{"compound": "wurtzite Al0.83Sc0.17N with 2.08% La on the cation sublattice", "system": "unstressed single-domain crystal, disorder represented by a single Al39Sc8LaN48 quasirandom cell", "method": "LDA", "remark": "not checked against measurements", "elastic constant C11 [GPa]": 328, "elastic constant C12 [GPa]": 148, "elastic constant C13 [GPa]": 130, "elastic constant C33 [GPa]": 263, "elastic constant C44 [GPa]": 96}